First-principles data

Cd6Te3SSe2 (space group Cm)
functional: PBE+D3
remark: doubtful: it includes the strain energy of another functional's geometry
heat of formation: -0.51 eV/atom

zinc-blende indium antimonide (space group F-43m)
functional: WC
remark: doubtful: it includes the strain energy of another functional's geometry
heat of formation: -0.07 eV/atom
expt.: formation enthalpy -30.5 kJ/mol (zincblende, 300 K)

Na2S3 (sodium trisulfide) (space group Cmc21)
functional: GGA-PBEsol
heat of formation: -0.70 eV/atom
expt.: Na2S3 (phase not stated): formation enthalpy -103.4 kcal/mol (298 K)

ordered SnS1.25Se0.75 (space group Pm), two-dimensional (2D) nanosheet, layer count 1
functional: PBE+D3(BJ)
heat of formation: -0.40 eV/atom